Computed values

TiCu3Te4 (space group #215) (wavelength: 633, thickness: 10) was studied in DFT (PBEsol), where its minimum ħω_p over polarizations equals 2.46 eV, its intermediate-to-maximum principal plasma frequency ratio equals 1, its R(633 nm) equals 46 %, its plasmonic FOM (−Re ε/Im ε) at 633 nm equals 0.00, its lightness L* equals 71 and its redness (a*) equals 2.
The (001) surface of SrCd3O4 (space group Imm2) was studied in r2SCAN meta-GGA, where its surface energy per unit area equals 0.75 J m-2.
ReAgF6 (space group #148) was studied in r2SCAN meta-GGA, where its heat of formation equals -2.09 eV atom⁻¹.
Within DFT (PBEsol), Ga3Nb5(111) surface (space group #140) is found to have a vacuum work function of 4.23 eV.
Within r2SCAN meta-GGA, Ga4Ni4Y3 (space group #71) is found to have a ⟨ε2^inter⟩ (λ = 800–2500 nm) of 42.8, a volume-normalized absorption cross-section of a small spherical particle in water, averaged over λ = 700–1350 nm of 5.6 μm² per μm³ and a volume-normalized absorption cross-section of a small spherical particle in water, averaged over λ = 400–700 nm of 25.6 μm² per μm³.
indium monosulfide (space group #194) was studied in r2SCAN+rVV10, where its r2SCAN phonon thermal conductivity in the a direction at room temperature from Boltzmann transport theory equals 14.29 W m⁻¹ K⁻¹, its phonon thermal conductivity along b at room temperature from r²SCAN Boltzmann transport calculations equals 14.29 W m⁻¹ K⁻¹, its lattice thermal conductivity along the c axis at room temperature (BTE, r2SCAN) equals 2.08 W m⁻¹ K⁻¹, its phonon MFP at 50% of cumulative κL at room temperature from the Boltzmann transport equation with r2SCAN equals 65.3 nm, its isotopically pure average lattice thermal conductivity at room temperature (r2SCAN, BTE) equals 10.30 W m⁻¹ K⁻¹ and its four-phonon (4ph) share of scattering among the phonons responsible for heat transport at room temperature from the Peierls–Boltzmann equation in r2SCAN equals 15.3 %.
Sn2Mg6La(112) surface (space group #123) was studied in r2SCAN meta-GGA, where its surface energy per unit area equals 0.66 J m-2.
Within phonons alone in r2SCAN, at 300 K, Re2NdGe2 (space group #12) is found to have an electronic mean free path ℓ at room temperature calculated with r²SCAN of 5.2 nm.
thortveitite (scandium disilicate) (space group #12) was studied in MPB, on r2SCAN with the gap of HSE06, where its shortest wavelength with anomalous dispersion in a waveguide equals 592 nm.
KTa3O8 (space group P21/c) was studied in DD-r2SCANH with spin-orbit coupling, where its calculated VBM–CBM gap equals 5.81 eV.
Au3K3Sb2 (space group #166) was studied in rev-vdW-DF2, where its density ρ equals 6.60 g/cc and its energy above the convex hull of competing phases equals -27 meV atom⁻¹.
kotulskite (palladium monotelluride) was studied in Ziman's formula (on r2SCAN's electron-phonon coupling, with PBEsol's spin-orbit correction), where its temperature coefficient of the phonon-limited resistivity at room temperature (r2SCAN, with any spin-orbit correction) equals 0.343 % per K.
Zr2Cd3O7 (space group #36) was studied in HSE06 hybrid DFT, where its heat of formation equals -2.29 eV atom⁻¹.
Y2GeAs (space group Cmcm) was studied in r2SCAN+rVV10, where its bulk modulus B0 equals 83 GPa.
Ge2SiS6 (space group Ibam) was studied in r2SCANh, where its calculated lowest direct bandgap equals 2.92 eV, its calculated band gap including spin-orbit coupling equals 2.68 eV, its density ρ equals 2.82 g/cc and its energy above the convex hull of competing phases equals 56 meV atom⁻¹.
Mg10BaLi2 (space group #69) was studied in r2SCAN meta-GGA, where its shear modulus μ equals 14 GPa and its Young's modulus equals 36 GPa.